First-principles data

Calculations on dittmarite-type KH2MnPO5 with r2SCAN (remark: not the ground state) yield a highest spin moment of any atom of 4.572 Bohr magnetons. With HSE06+D3(BJ), we obtain for a sheet of Mo2ReSSe5 [Cm] (1 layer) (remark: doubtful: the average over energy may be far from the value at the Fermi level itself, and can even change the other way) a DOS within ~0.2 eV of E_F of 0.530 states/eV per atom. Calculations on InGaAl3Sb5 [Cm] with LDA yield a CBM effective mass of 0.04 m0. Calculations on the (110) surface of Sc3Pd2 [P4/mmm] (4.6 Å film) with PBEsol yield a DOS within ~0.2 eV of E_F of 1.156 states/eV per atom. With DSH, we obtain for a P atom occupying an O lattice site (P_O) in AlNbO4 [F-43m] (sublattice concentration 1/16) (remark: doubtful) a theoretical width of the largest electronic gap close to E_F of 4.822 eV. With PBEsol, we obtain for a Ni atom occupying a Cu lattice site (Ni_Cu) in La3Cu2Zn7 [C2/m] (sublattice concentration 1/6) a unit-cell parameter a of 9.353 Å, a b of 5.400 Å, a cell parameter along the c axis of 9.179 Å, a mean dopant-site bond length (CN = 6) of 2.513 Å and a ΔV_atom/V_atom of -0.350 %. Calculations on CaPb2Te3(11-20) [P-3m1] (film 11.3 angstroms in thickness) with r2SCAN yield an IP of 4.65 eV. With HSE06, we obtain for a neutral Y-site vacancy (V_Y) (14-fold site) in Y4O [Pm-3m] (calculated in a cell of 35 atoms) a DOS within ~0.4 eV of E_F of 0.924 states/eV per atom. Calculations on a neutral Se vacancy (site 2 of 4) in Hf4SSe4Te3 [P1] (24-atom cell, from the pure elements) with PET-OMat-S (machine-learned potential) (remark: doubtful: it includes the strain energy of another functional's geometry) yield a formation enthalpy of 3.37 eV. Calculations on Nb3Co4Ge4 [Immm] with PBEsol yield a ΔH_f of -0.43 eV per atom. Calculations on Sr2ScAgTe4 [P2/m] with PET-OMAD-S (machine-learned potential) yield a ΔH_f of -1.17 eV per atom. With vdW-DF2, we obtain for the (010) surface of La3Ni4Ga2 [C2/m] (8.4 Å film) an electron work function of 3.59 eV. With r2SCAN, we obtain for La2Zn3Al6 [P-62m] a unit-cell parameter a of 7.776 Å, a cell parameter along the c axis of 4.241 Å, a calculated density of 4.755 g/cm³, an average nearest-neighbour interatomic distance of 2.663 Å and a smallest interatomic separation of 2.519 Å. With PBEsol, we obtain for CaMgF4 [C2/c] a mean atomic volume of 12.2 Å³ per atom. With PBEsol, we obtain for RuCo2Ag [P3m1] a mean atomic volume of 12.8 Å³ per atom. With r2SCAN, we obtain for a P atom occupying a Ru lattice site (P_Ru) in rutile RuO2 (sublattice concentration 1/8) a unit-cell parameter a of 4.454 Å, a cell parameter along the c axis of 3.034 Å, a mean dopant-site bond length (CN = 6) of 1.743 Å and a ΔV_atom/V_atom of -3.467 %.